Relaxed structures from a DFT study of these cases:
- the reaction Zr* + PEt3(g) → Zr(PEt3)* at a top Zr atom (originally bonded to 6 F; already out on the surface, 6.4 Å from its lattice site) on fluorinated monoclinic ZrO2(-111), with 18.0 F per nm²
- the reaction Zr(PEt3)* + 4 F* → Zr vacancy + ZrF4(PEt3)(g) at a top Zr atom (originally bonded to 6 F; already out on the surface, 6.4 Å from its lattice site) on fluorinated monoclinic ZrO2(-111), with 18.0 F per nm²
- the reaction Zr* + 4 F* → Zr vacancy + ZrF4(g) at a top Zr atom (originally bonded to 6 F; already out on the surface, 6.4 Å from its lattice site) on fluorinated monoclinic ZrO2(-111), with 18.0 F per nm²
- the reaction Zr* + 4 F* + PEt3(g) → Zr vacancy + ZrF4(PEt3)(g) at a top Zr atom (originally bonded to 6 F; already out on the surface, 6.4 Å from its lattice site) on fluorinated monoclinic ZrO2(-111), with 18.0 F per nm²
- a top Zr atom (originally bonded to 6 F; already out on the surface, 6.4 Å from its lattice site) carrying 1 PEt3 on fluorinated monoclinic ZrO2(-111), with 18.0 F per nm²

They can include metastable forms and reference structures, such as a clean host or a free molecule. Learned potentials proposed many of the starting structures, and made any amorphous part.

A slab (C6F48H15O48PZr36), relaxed in r2SCAN+rVV10 with the first 48 atoms held:
154
Lattice="11.9703 0 0 -4.9808 11.1149 0 0 0 30" pbc="T T F"
F 9.416 1.998 6.005
F 3.769 5.708 6.004
F -1.879 9.416 6
F 6.556 1.361 6.582
F 0.907 5.067 6.582
F 7.224 8.771 6.582
F 2.499 2.951 6.812
F 8.819 6.657 6.812
F 3.168 10.36 6.813
F -0.054 2.424 6.918
F 6.268 6.127 6.92
F 0.618 9.832 6.919
F 1.662 0.015 7.116
F 7.983 3.722 7.116
F 2.332 7.427 7.116
F 10.669 0.321 7.457
F 5.018 4.027 7.457
F -0.633 7.733 7.457
Zr 9.733 2.516 7.792
Zr 4.082 6.221 7.793
Zr -1.568 9.925 7.79
O 4.276 0.652 7.855
O -1.375 4.358 7.854
O 4.945 8.062 7.856
Zr 6.382 0.217 8.083
Zr 0.73 3.923 8.081
Zr 7.05 7.628 8.082
Zr 3.832 2.529 8.253
Zr -1.818 6.235 8.253
Zr 4.502 9.94 8.254
F 8.421 0.907 8.529
F 2.77 4.612 8.528
F -2.88 8.319 8.529
Zr 0.496 0.382 8.725
Zr 6.815 4.087 8.724
Zr 1.165 7.793 8.724
F 1.828 2.098 8.913
F 8.149 5.802 8.914
F 2.499 9.507 8.915
O 5.924 2.207 8.965
O 0.273 5.912 8.964
O 6.593 9.617 8.966
O -0.662 2.122 9.224
O 5.658 5.827 9.225
O 0.008 9.533 9.225
O 8.57 3.279 9.473
O 2.92 6.984 9.473
O -2.73 10.69 9.473
O 3.846 2.969 10.203
O -1.794 6.663 10.2
O 4.522 10.371 10.192
O 6.651 0.251 10.515
O 1.007 3.95 10.539
O 7.334 7.64 10.508
O 0.223 0.287 10.844
O 6.549 3.995 10.843
O 0.891 7.695 10.84
Zr 5.528 2.039 11.148
Zr -0.081 5.722 11.129
Zr 6.242 9.42 11.113
O 4.242 0.463 11.308
O -1.402 4.164 11.325
Zr 6.034 6.063 11.33
O 4.928 7.87 11.296
Zr 0.384 9.779 11.342
Zr -0.291 2.366 11.368
Zr 8.618 3.544 11.543
O 4.065 5.453 11.543
Zr 2.958 7.254 11.54
Zr -2.694 10.944 11.544
O 9.706 1.729 11.565
O -1.571 9.14 11.578
Zr 8.415 0.156 11.717
Zr -2.872 7.576 11.748
Zr 2.795 3.888 11.777
O 1.787 1.905 12.028
O 8.109 5.604 12.039
O 2.435 9.323 12.023
O 7.303 1.962 12.386
O 1.678 5.673 12.393
O -3.977 9.354 12.358
O 4.499 2.964 12.708
O -1.177 6.615 12.683
O 5.149 10.319 12.652
O -0.277 2.596 13.434
O 6.053 6.276 13.396
O 0.444 10.114 13.413
O 3.355 7.544 13.63
O 2.643 0.053 13.664
O 8.903 3.726 13.698
O 2.372 3.692 13.921
O -3.251 7.387 13.896
F 0.824 7.551 13.921
O 3.085 11.086 13.882
F 0.189 0.079 13.962
Zr 1.475 1.825 14.105
Zr 7.812 5.506 14.139
Zr 2.171 9.229 14.157
F 6.467 3.764 14.287
F 6.239 8.666 14.347
F -0.111 4.973 14.415
F 5.526 1.398 14.497
Zr 7.732 1.982 14.592
Zr -1.173 7.036 14.626
Zr 5.185 10.738 14.586
Zr 4.4 3.38 14.747
Zr 1.914 5.714 14.773
Zr -3.661 9.374 14.766
O 9.742 1.492 14.932
O 4.003 5.317 14.94
O -1.555 8.945 14.965
Zr 4.897 7.105 15.093
Zr -0.74 10.823 15.113
F 3.208 1.82 15.434
F -2.412 5.58 15.439
F 3.974 9.306 15.445
Zr -1.398 3.339 15.453
F 0.434 2.285 15.819
F 6.679 5.972 15.762
F 1.04 9.649 15.776
F 2.694 7.257 15.91
F 8.483 3.395 16.044
F 0.223 6.728 16.044
F 6.538 10.34 16.047
F -2.887 10.807 16.007
F 7.284 1.081 16.223
F 1.875 4.591 16.312
F 8.149 8.237 16.286
F 5.245 3.239 16.462
F 4.511 0.15 16.933
F -0.816 4.434 16.919
F 5.152 7.581 16.913
H 8.553 0.444 17.695
H 5.123 10.723 17.752
H 0.556 0.869 17.916
P 10.404 1.961 17.993
H 1.167 3.353 18.08
C 9.496 0.377 18.236
H 8.052 4.091 18.269
C 0.098 1.54 18.648
H 7.624 2.519 18.921
C 1.014 2.721 18.951
C 8.227 3.411 19.101
H -1.66 4.002 19.223
H 1.987 2.354 19.279
C 9.713 3.089 19.26
H -0.067 0.947 19.553
H 0.609 3.345 19.749
H 3.761 10.106 19.695
C 4.248 11.082 19.684
H 7.853 3.89 20.007
H 8.567 0.672 20.186
H 9.91 2.618 20.228
H 5.165 10.996 20.267

A slab (C6F48H15O48PZr36), relaxed in r2SCAN+rVV10 with the first 48 atoms held:
154
Lattice="11.9703 0 0 -4.9808 11.1149 0 0 0 30" pbc="T T F"
F 9.416 1.998 6.005
F 3.769 5.708 6.004
F -1.879 9.416 6
F 6.556 1.361 6.582
F 0.907 5.067 6.582
F 7.224 8.771 6.582
F 2.499 2.951 6.812
F 8.819 6.657 6.812
F 3.168 10.36 6.813
F -0.054 2.424 6.918
F 6.268 6.127 6.92
F 0.618 9.832 6.919
F 1.662 0.015 7.116
F 7.983 3.722 7.116
F 2.332 7.427 7.116
F 10.669 0.321 7.457
F 5.018 4.027 7.457
F -0.633 7.733 7.457
Zr 9.733 2.516 7.792
Zr 4.082 6.221 7.793
Zr -1.568 9.925 7.79
O 4.276 0.652 7.855
O -1.375 4.358 7.854
O 4.945 8.062 7.856
Zr 6.382 0.217 8.083
Zr 0.73 3.923 8.081
Zr 7.05 7.628 8.082
Zr 3.832 2.529 8.253
Zr -1.818 6.235 8.253
Zr 4.502 9.94 8.254
F 8.421 0.907 8.529
F 2.77 4.612 8.528
F -2.88 8.319 8.529
Zr 0.496 0.382 8.725
Zr 6.815 4.087 8.724
Zr 1.165 7.793 8.724
F 1.828 2.098 8.913
F 8.149 5.802 8.914
F 2.499 9.507 8.915
O 5.924 2.207 8.965
O 0.273 5.912 8.964
O 6.593 9.617 8.966
O -0.662 2.122 9.224
O 5.658 5.827 9.225
O 0.008 9.533 9.225
O 8.57 3.279 9.473
O 2.92 6.984 9.473
O -2.73 10.69 9.473
O 3.855 2.972 10.194
O -1.805 6.66 10.221
O 4.523 10.354 10.204
O 6.653 0.255 10.523
O 1.002 3.963 10.543
O 7.349 7.647 10.562
O 0.224 0.268 10.839
O 6.545 3.999 10.845
O 0.895 7.709 10.844
Zr 5.523 2.035 11.166
Zr -0.113 5.751 11.183
Zr 6.235 9.43 11.162
O 4.225 0.461 11.27
Zr -0.288 2.366 11.295
O -1.4 4.156 11.337
O 4.923 7.885 11.334
Zr 0.387 9.791 11.326
Zr 6.062 6.083 11.357
O 9.697 1.736 11.502
Zr 8.598 3.535 11.515
O 4.092 5.463 11.548
Zr 2.967 7.26 11.533
Zr -2.688 10.928 11.528
O -1.573 9.139 11.568
Zr 8.45 0.167 11.739
Zr 2.811 3.89 11.743
Zr -2.818 7.533 11.838
O 1.752 1.896 11.994
O 2.448 9.331 12.023
O 8.122 5.571 12.08
O 7.3 1.957 12.391
O 1.704 5.704 12.391
O -3.97 9.34 12.444
O 4.436 2.898 12.717
O -1.171 6.591 12.746
O 5.201 10.393 12.705
O -0.352 2.466 13.383
O 6.181 6.457 13.402
O 0.464 10.212 13.38
O 2.598 0.088 13.648
O 8.934 3.664 13.639
O 3.251 7.529 13.682
O 2.314 3.674 13.816
O 8.076 0.015 13.906
O -3.213 7.307 14.045
F 0.818 7.567 14.032
Zr 1.476 1.809 14.064
F 6.399 3.8 14.098
Zr 2.141 9.282 14.113
Zr 7.813 5.476 14.191
F -0.006 4.877 14.341
F 0.189 0.048 14.39
F 5.506 1.434 14.539
O 4.156 5.349 14.544
F 6.166 8.823 14.49
Zr 7.618 2.025 14.634
Zr 2.074 5.699 14.645
O -1.5 8.99 14.694
Zr -3.559 9.33 14.677
Zr 5.092 10.784 14.741
Zr 4.331 3.42 14.784
Zr -1.069 7.061 14.899
Zr -1.409 3.37 14.992
O 9.669 1.602 15.079
Zr 4.943 7.149 15.122
Zr -0.747 10.845 15.122
F -2.234 5.338 15.337
F 3.16 1.792 15.426
F 3.847 9.263 15.448
F 0.406 2.451 15.733
F 6.629 5.918 15.777
F 0.961 9.566 15.75
F 8.17 3.58 15.899
F 0.583 6.334 16.047
F 2.975 6.952 16.042
F -2.743 10.683 16.034
F 2.564 4.311 16.1
F 7.345 0.995 16.235
F 7.87 8.495 16.285
F 5.365 3.293 16.398
F 5.869 10.634 16.495
F -1.678 7.339 16.699
F 4.607 0.216 16.911
F 5.262 7.621 16.925
H 8.302 5.701 17.507
H 8.608 2.111 17.838
P -1.395 3.476 17.834
H 10.063 1.156 18.003
H 0.783 2.483 18.006
H 1.17 5.053 17.975
C 9.555 2.051 18.375
C 8.45 5.266 18.491
H -1.425 5.782 18.474
C 0.236 3.191 18.631
H 7.795 4.398 18.578
C -2.055 4.929 18.734
C 1.06 4.453 18.875
H 2.062 4.178 19.206
H 8.123 6.013 19.215
H 0.034 2.684 19.578
H 0.611 5.079 19.646
H -1.874 4.71 19.792
C 9.299 1.949 19.876
H 8.703 1.057 20.075
H 8.741 2.807 20.251
H 10.22 1.86 20.453

A slab (C6F48H15O48PZr36), relaxed in r2SCAN+rVV10 with the first 48 atoms held:
154
Lattice="11.9703 0 0 -4.9808 11.1149 0 0 0 30" pbc="T T F"
F 9.416 1.998 6.005
F 3.769 5.708 6.004
F -1.879 9.416 6
F 6.556 1.361 6.582
F 0.907 5.067 6.582
F 7.224 8.771 6.582
F 2.499 2.951 6.812
F 8.819 6.657 6.812
F 3.168 10.36 6.813
F -0.054 2.424 6.918
F 6.268 6.127 6.92
F 0.618 9.832 6.919
F 1.662 0.015 7.116
F 7.983 3.722 7.116
F 2.332 7.427 7.116
F 10.669 0.321 7.457
F 5.018 4.027 7.457
F -0.633 7.733 7.457
Zr 9.733 2.516 7.792
Zr 4.082 6.221 7.793
Zr -1.568 9.925 7.79
O 4.276 0.652 7.855
O -1.375 4.358 7.854
O 4.945 8.062 7.856
Zr 6.382 0.217 8.083
Zr 0.73 3.923 8.081
Zr 7.05 7.628 8.082
Zr 3.832 2.529 8.253
Zr -1.818 6.235 8.253
Zr 4.502 9.94 8.254
F 8.421 0.907 8.529
F 2.77 4.612 8.528
F -2.88 8.319 8.529
Zr 0.496 0.382 8.725
Zr 6.815 4.087 8.724
Zr 1.165 7.793 8.724
F 1.828 2.098 8.913
F 8.149 5.802 8.914
F 2.499 9.507 8.915
O 5.924 2.207 8.965
O 0.273 5.912 8.964
O 6.593 9.617 8.966
O -0.662 2.122 9.224
O 5.658 5.827 9.225
O 0.008 9.533 9.225
O 8.57 3.279 9.473
O 2.92 6.984 9.473
O -2.73 10.69 9.473
O 3.847 2.969 10.203
O -1.795 6.663 10.2
O 4.521 10.371 10.192
O 6.651 0.252 10.516
O 1.007 3.951 10.539
O 7.334 7.64 10.509
O 0.223 0.287 10.844
O 6.549 3.995 10.844
O 0.891 7.695 10.84
Zr 5.529 2.039 11.149
Zr -0.082 5.722 11.129
Zr 6.241 9.42 11.113
O 4.242 0.463 11.307
O -1.402 4.165 11.326
Zr 6.034 6.063 11.33
O 4.928 7.87 11.297
Zr 0.384 9.78 11.341
Zr -0.291 2.366 11.367
Zr 8.618 3.544 11.543
O 4.066 5.453 11.542
Zr 2.958 7.254 11.54
Zr -2.694 10.943 11.543
O 9.705 1.73 11.564
O -1.571 9.14 11.577
Zr 8.416 0.158 11.718
Zr -2.873 7.576 11.748
Zr 2.796 3.887 11.777
O 1.788 1.904 12.026
O 8.109 5.604 12.039
O 2.434 9.324 12.023
O 7.303 1.963 12.388
O 1.678 5.673 12.393
O -3.978 9.354 12.359
O 4.501 2.963 12.709
O -1.177 6.615 12.683
O 5.15 10.321 12.652
O -0.277 2.593 13.431
O 6.052 6.276 13.396
O 0.443 10.117 13.411
O 3.352 7.543 13.631
O 2.641 0.051 13.663
O 8.9 3.726 13.701
O 2.372 3.691 13.919
O -3.252 7.387 13.896
F 0.823 7.553 13.92
O 3.086 11.087 13.883
F 0.188 0.076 13.97
Zr 1.476 1.823 14.102
Zr 7.81 5.507 14.138
Zr 2.169 9.231 14.154
F 6.467 3.763 14.297
F -0.11 4.972 14.411
F 6.237 8.666 14.351
F 5.53 1.398 14.504
Zr 7.733 1.982 14.599
Zr -1.173 7.035 14.626
Zr 5.183 10.738 14.588
Zr 4.4 3.379 14.749
Zr 1.916 5.714 14.769
Zr -3.662 9.373 14.765
O 9.745 1.493 14.939
O 4.005 5.316 14.935
O -1.557 8.945 14.965
Zr 4.894 7.106 15.098
Zr -0.742 10.822 15.111
F 3.207 1.817 15.433
F -2.413 5.58 15.44
F 3.97 9.304 15.445
Zr -1.394 3.341 15.455
F 0.438 2.288 15.815
F 6.679 5.976 15.762
F 1.034 9.645 15.772
F 2.698 7.249 15.914
F 0.224 6.726 16.042
F -2.892 10.807 16.006
F 8.489 3.391 16.052
F 6.524 10.341 16.056
F 7.295 1.07 16.227
F 1.882 4.59 16.308
F 8.146 8.24 16.288
F 5.238 3.236 16.467
F 4.508 0.146 16.932
F -0.802 4.445 16.91
F 5.149 7.582 16.916
H 8.538 0.522 17.784
H 5.086 10.761 17.771
H 0.574 0.864 17.875
P 10.441 1.986 18.006
H 1.192 3.361 18.07
C 9.501 0.428 18.285
H 8.165 4.167 18.275
C 0.141 1.532 18.623
C 1.078 2.697 18.923
H 7.697 2.628 18.974
C 8.328 3.507 19.124
H 2.065 2.314 19.188
H -1.542 4.039 19.217
C 9.805 3.145 19.274
H -0.013 0.93 19.524
C 9.292 0.021 19.744
H 0.717 3.292 19.763
H 3.808 10.169 19.782
H 7.978 4.021 20.02
H 10 2.679 20.245
H 8.667 0.739 20.276
H 5.252 11.033 20.285

A slab (C6F48H15O48PZr36), relaxed in r2SCAN+rVV10 with the first 48 atoms held:
154
Lattice="11.9703 0 0 -4.9808 11.1149 0 0 0 30" pbc="T T F"
F 9.416 1.998 6.005
F 3.769 5.708 6.004
F -1.879 9.416 6
F 6.556 1.361 6.582
F 0.907 5.067 6.582
F 7.224 8.771 6.582
F 2.499 2.951 6.812
F 8.819 6.657 6.812
F 3.168 10.36 6.813
F -0.054 2.424 6.918
F 6.268 6.127 6.92
F 0.618 9.832 6.919
F 1.662 0.015 7.116
F 7.983 3.722 7.116
F 2.332 7.427 7.116
F 10.669 0.321 7.457
F 5.018 4.027 7.457
F -0.633 7.733 7.457
Zr 9.733 2.516 7.792
Zr 4.082 6.221 7.793
Zr -1.568 9.925 7.79
O 4.276 0.652 7.855
O -1.375 4.358 7.854
O 4.945 8.062 7.856
Zr 6.382 0.217 8.083
Zr 0.73 3.923 8.081
Zr 7.05 7.628 8.082
Zr 3.832 2.529 8.253
Zr -1.818 6.235 8.253
Zr 4.502 9.94 8.254
F 8.421 0.907 8.529
F 2.77 4.612 8.528
F -2.88 8.319 8.529
Zr 0.496 0.382 8.725
Zr 6.815 4.087 8.724
Zr 1.165 7.793 8.724
F 1.828 2.098 8.913
F 8.149 5.802 8.914
F 2.499 9.507 8.915
O 5.924 2.207 8.965
O 0.273 5.912 8.964
O 6.593 9.617 8.966
O -0.662 2.122 9.224
O 5.658 5.827 9.225
O 0.008 9.533 9.225
O 8.57 3.279 9.473
O 2.92 6.984 9.473
O -2.73 10.69 9.473
O 3.842 2.986 10.218
O -1.804 6.657 10.184
O 4.523 10.382 10.198
O 6.64 0.278 10.526
O 1.005 3.897 10.518
O 7.345 7.641 10.506
O 0.229 0.282 10.846
O 6.547 3.994 10.844
O 0.887 7.715 10.824
Zr -0.047 5.714 11.098
Zr 6.211 9.425 11.143
Zr 5.518 2.048 11.162
O 4.937 7.86 11.25
O 4.226 0.474 11.3
Zr -0.283 2.356 11.345
O -1.381 4.162 11.332
Zr 6.048 6.063 11.341
Zr 0.383 9.786 11.326
Zr 8.624 3.553 11.528
Zr -2.695 10.935 11.527
O 9.717 1.741 11.565
O 4.112 5.442 11.592
Zr 2.961 7.252 11.551
O -1.592 9.142 11.561
Zr 8.43 0.166 11.739
Zr -2.878 7.553 11.723
Zr 2.782 3.899 11.806
O 2.413 9.351 11.991
O 1.758 1.883 12.09
O 8.121 5.588 12.066
O 1.716 5.672 12.229
O 7.314 1.987 12.393
O -3.991 9.319 12.4
O -1.14 6.675 12.604
O 5.157 10.336 12.69
O 4.41 2.921 12.757
O 6.162 6.402 13.416
O 0.421 10.115 13.4
O -0.286 2.567 13.468
O 3.501 7.749 13.583
O 9.011 3.75 13.669
O -2.344 11.089 13.654
O 8.054 0.012 13.886
O -3.161 7.326 13.937
F 0.914 7.536 13.919
O 2.249 3.635 14.04
F 6.432 3.824 14.056
F -0.034 5.074 14.144
Zr 2.18 9.24 14.124
F -4.83 11.099 14.128
Zr 1.484 1.697 14.171
Zr 7.849 5.484 14.215
F 5.55 1.383 14.478
Zr -1.059 7.055 14.525
F 6.224 8.792 14.55
Zr 7.65 2.04 14.626
O 3.964 5.323 14.699
Zr -3.591 9.326 14.675
Zr 5.088 10.775 14.703
Zr 4.387 3.403 14.771
O 9.668 1.603 15.003
Zr 4.871 7.1 15.006
O -1.518 8.926 14.997
Zr -1.329 3.367 15.125
Zr -0.707 10.799 15.107
Zr 1.826 5.314 15.304
F 3.265 1.742 15.404
F -2.157 5.495 15.458
F 3.842 9.332 15.525
F 0.277 1.949 15.785
F 6.674 5.919 15.778
F 1.03 9.613 15.765
F 8.235 3.633 15.895
F 2.679 7.041 15.919
F -2.965 10.81 15.958
F 0.238 6.67 16.076
F 7.351 0.997 16.209
F 5.541 3.193 16.309
F 0.32 4.262 16.292
F 8.08 8.325 16.274
F 6.027 10.635 16.39
F 2.811 4.122 16.54
F 4.515 0.109 16.94
F 5.054 7.463 16.865
H 9.06 0.89 17.71
P 10.33 2.91 17.917
H -1.014 5.975 17.855
H 7.298 2.78 18.045
H 0.058 1.295 18.23
H 0.75 2.898 18.188
C 9.118 1.65 18.487
H 8.904 4.728 18.53
C -0.057 2.309 18.624
C 7.726 2.171 18.838
C -1.083 5.54 18.848
C 9.881 4.398 18.893
H 7.053 1.327 18.99
H -0.08 5.214 19.131
H 9.571 1.164 19.356
H -1.384 6.33 19.537
H 7.743 2.761 19.755
H 9.731 4.056 19.922
C 0.03 2.316 20.147
H 0.979 1.878 20.459
H -0.766 1.733 20.612
H -0.014 3.327 20.552

A slab (C6F48H15O48PZr36), relaxed in r2SCAN+rVV10 with the first 48 atoms held:
154
Lattice="11.9703 0 0 -4.9808 11.1149 0 0 0 30" pbc="T T F"
F 9.416 1.998 6.005
F 3.769 5.708 6.004
F -1.879 9.416 6
F 6.556 1.361 6.582
F 0.907 5.067 6.582
F 7.224 8.771 6.582
F 2.499 2.951 6.812
F 8.819 6.657 6.812
F 3.168 10.36 6.813
F -0.054 2.424 6.918
F 6.268 6.127 6.92
F 0.618 9.832 6.919
F 1.662 0.015 7.116
F 7.983 3.722 7.116
F 2.332 7.427 7.116
F 10.669 0.321 7.457
F 5.018 4.027 7.457
F -0.633 7.733 7.457
Zr 9.733 2.516 7.792
Zr 4.082 6.221 7.793
Zr -1.568 9.925 7.79
O 4.276 0.652 7.855
O -1.375 4.358 7.854
O 4.945 8.062 7.856
Zr 6.382 0.217 8.083
Zr 0.73 3.923 8.081
Zr 7.05 7.628 8.082
Zr 3.832 2.529 8.253
Zr -1.818 6.235 8.253
Zr 4.502 9.94 8.254
F 8.421 0.907 8.529
F 2.77 4.612 8.528
F -2.88 8.319 8.529
Zr 0.496 0.382 8.725
Zr 6.815 4.087 8.724
Zr 1.165 7.793 8.724
F 1.828 2.098 8.913
F 8.149 5.802 8.914
F 2.499 9.507 8.915
O 5.924 2.207 8.965
O 0.273 5.912 8.964
O 6.593 9.617 8.966
O -0.662 2.122 9.224
O 5.658 5.827 9.225
O 0.008 9.533 9.225
O 8.57 3.279 9.473
O 2.92 6.984 9.473
O -2.73 10.69 9.473
O 3.835 2.951 10.221
O -1.801 6.653 10.198
O 4.527 10.406 10.189
O 6.649 0.261 10.548
O 1.013 3.916 10.544
O 7.341 7.627 10.522
O 0.237 0.312 10.814
O 6.55 4.002 10.826
O 0.888 7.703 10.838
Zr -0.065 5.723 11.149
Zr 6.198 9.427 11.122
Zr 5.534 2.051 11.178
O 4.925 7.858 11.225
Zr -0.271 2.355 11.276
O -1.394 4.159 11.331
Zr 0.407 9.771 11.345
O 4.243 0.457 11.353
Zr 6.036 6.069 11.353
Zr 8.612 3.55 11.49
Zr -2.68 10.957 11.509
O 9.746 1.754 11.588
O 4.095 5.432 11.593
Zr 2.962 7.247 11.551
O -1.577 9.149 11.602
Zr -2.874 7.556 11.745
Zr 8.436 0.17 11.768
Zr 2.805 3.875 11.85
O 2.459 9.329 12.008
O 1.772 1.865 12.127
O 8.085 5.577 12.103
O 1.7 5.674 12.334
O -3.983 9.396 12.304
O 7.35 2.015 12.379
O 4.49 2.916 12.739
O -1.183 6.628 12.665
O 5.18 10.301 12.673
F -0.229 2.672 13.346
O 6.054 6.441 13.429
O 0.503 10.085 13.406
O 3.464 7.625 13.584
F 8.917 3.776 13.654
O -2.319 11.06 13.803
O 8.111 0.016 13.884
O -3.266 7.451 13.895
O 2.37 3.708 14.002
F 0.863 7.544 13.987
O 0.217 0.125 14.236
Zr 1.455 1.75 14.225
Zr 7.678 5.497 14.228
Zr 2.264 9.216 14.16
F -0.037 5.078 14.328
O 6.515 3.823 14.441
Zr -3.549 9.449 14.488
F 5.609 1.37 14.598
Zr -1.185 6.95 14.636
Zr 7.731 2.066 14.715
Zr 5.248 10.909 14.653
Zr 4.511 3.44 14.801
F 6.348 8.836 14.772
O 9.776 1.696 14.91
O 4.004 5.368 15.044
Zr 1.847 5.63 14.953
O -1.517 8.918 15.009
Zr 4.859 7.197 15.147
Zr -0.597 10.76 15.072
F 3.247 1.713 15.373
F 4.036 9.35 15.438
F -2.538 5.667 15.454
F 6.758 6.321 15.834
F 2.617 7.369 15.829
F 1.141 9.739 15.796
F 0.4 2.273 15.867
F 0.168 6.656 16.127
F 8.47 3.342 16.194
F 7.475 0.973 16.277
F -3.667 9.879 16.357
F 1.85 4.589 16.531
F 5.002 3.099 16.623
F 10.698 0.159 16.653
Zr 10.36 2.347 16.905
F -0.86 10.92 16.947
F 4.938 7.515 17.022
F -1.065 4.16 17.125
H 1.97 0.758 17.776
H 2.27 2.488 17.765
C 1.991 1.65 18.408
F 9.256 1.936 18.395
H 6.381 10.192 18.688
P 0.266 1.97 18.916
H 3.993 1.29 19.097
H 0.742 4.275 19.232
H -3.93 10.168 19.271
C 3.01 1.478 19.53
C 7.007 10.36 19.563
H -1.723 4.142 19.701
C 0.349 3.508 19.906
C -0.161 0.657 20.118
H 3.085 2.373 20.148
H 2.763 0.635 20.176
H 6.732 9.623 20.319
H 10.767 0.826 20.4
C -0.995 3.941 20.486
H 1.084 3.36 20.702
H 0.449 0.809 21.015
H -1.415 3.18 21.145
H -0.872 4.854 21.07

A slab (C6F48H15O48PZr36), relaxed in r2SCAN+rVV10 with the first 48 atoms held:
154
Lattice="11.9703 0 0 -4.9808 11.1149 0 0 0 30" pbc="T T F"
F 9.416 1.998 6.005
F 3.769 5.708 6.004
F -1.879 9.416 6
F 6.556 1.361 6.582
F 0.907 5.067 6.582
F 7.224 8.771 6.582
F 2.499 2.951 6.812
F 8.819 6.657 6.812
F 3.168 10.36 6.813
F -0.054 2.424 6.918
F 6.268 6.127 6.92
F 0.618 9.832 6.919
F 1.662 0.015 7.116
F 7.983 3.722 7.116
F 2.332 7.427 7.116
F 10.669 0.321 7.457
F 5.018 4.027 7.457
F -0.633 7.733 7.457
Zr 9.733 2.516 7.792
Zr 4.082 6.221 7.793
Zr -1.568 9.925 7.79
O 4.276 0.652 7.855
O -1.375 4.358 7.854
O 4.945 8.062 7.856
Zr 6.382 0.217 8.083
Zr 0.73 3.923 8.081
Zr 7.05 7.628 8.082
Zr 3.832 2.529 8.253
Zr -1.818 6.235 8.253
Zr 4.502 9.94 8.254
F 8.421 0.907 8.529
F 2.77 4.612 8.528
F -2.88 8.319 8.529
Zr 0.496 0.382 8.725
Zr 6.815 4.087 8.724
Zr 1.165 7.793 8.724
F 1.828 2.098 8.913
F 8.149 5.802 8.914
F 2.499 9.507 8.915
O 5.924 2.207 8.965
O 0.273 5.912 8.964
O 6.593 9.617 8.966
O -0.662 2.122 9.224
O 5.658 5.827 9.225
O 0.008 9.533 9.225
O 8.57 3.279 9.473
O 2.92 6.984 9.473
O -2.73 10.69 9.473
O 3.831 2.959 10.231
O -1.806 6.634 10.204
O 4.53 10.406 10.172
O 6.65 0.278 10.531
O 7.338 7.62 10.51
O 1.017 3.917 10.573
O 0.228 0.307 10.824
O 6.554 4.005 10.823
O 0.886 7.692 10.842
Zr 6.227 9.407 11.097
Zr 5.512 2.055 11.166
Zr -0.066 5.729 11.159
O 4.92 7.857 11.222
O 4.241 0.461 11.298
Zr -0.259 2.347 11.307
Zr 6.023 6.063 11.347
Zr 0.376 9.782 11.347
O -1.385 4.154 11.36
Zr 8.625 3.567 11.474
Zr -2.697 10.963 11.544
O 9.74 1.757 11.588
O 4.08 5.426 11.602
Zr 2.958 7.242 11.554
O -1.58 9.141 11.581
Zr 8.415 0.17 11.705
Zr -2.873 7.571 11.755
Zr 2.787 3.852 11.894
O 2.419 9.343 11.994
O 8.078 5.583 12.107
O 1.773 1.862 12.153
O -3.997 9.373 12.322
O 7.358 2.032 12.386
O 1.696 5.67 12.383
O 5.13 10.288 12.599
O -1.179 6.641 12.673
O 4.526 2.91 12.763
F -0.166 2.64 13.386
O 6.033 6.427 13.425
O 0.452 10.135 13.424
O 3.443 7.668 13.581
F 8.925 3.791 13.661
O -2.279 11.075 13.657
O 8.077 0.029 13.844
O -3.246 7.459 13.895
O 2.356 3.666 14.026
F 0.838 7.551 14.013
Zr 2.196 9.242 14.139
O 0.179 0.08 14.198
Zr 7.679 5.558 14.221
Zr 1.485 1.648 14.319
F -0.091 5.067 14.345
O 6.585 3.812 14.46
Zr 5.201 10.839 14.511
Zr 7.781 2.079 14.574
Zr -1.204 6.976 14.649
F 6.217 8.831 14.583
Zr -3.581 9.464 14.612
O 9.826 1.683 14.715
F 5.784 1.345 14.791
Zr 4.569 3.478 14.807
Zr 1.815 5.588 14.931
O 3.977 5.373 15.002
Zr 4.813 7.211 15.14
O -1.51 8.936 15.079
Zr -0.68 10.792 15.154
F 3.403 1.771 15.29
F 3.961 9.383 15.437
F -2.541 5.674 15.491
F 6.658 6.251 15.833
F 2.611 7.309 15.842
F 1.147 9.762 15.805
F -2.932 11.054 15.93
F 0.241 2.189 15.966
F 0.132 6.63 16.148
F 8.626 3.352 16.201
F 8.047 1.038 16.346
F 7.988 8.722 16.333
F 1.791 4.539 16.503
F 10.705 0.076 16.561
Zr 10.19 2.114 16.744
F 5.054 3.239 16.653
F 4.476 0.063 17.014
F 4.932 7.621 17.009
F -1.146 3.484 17.904
H 4.321 9.807 18.092
H 2.739 10.543 18.079
H 7.101 2.846 18.325
H 0.346 0.312 18.654
C 3.613 10.364 18.71
H 6.358 1.324 18.793
P 9.335 0.887 19.027
C 6.867 2.209 19.178
H 6.545 9.944 19.166
C 6.895 10.917 19.513
H 2.798 8.609 19.635
H 6.158 2.753 19.803
C 3.24 9.556 19.948
C 8.119 1.859 19.981
C 10.753 0.622 20.151
H -4.274 10.75 20.233
H 8.638 2.765 20.307
H 11.112 1.616 20.434
H 4.112 9.323 20.56
H 2.51 10.073 20.573
H 7.869 1.291 20.883
H 10.381 0.143 21.062
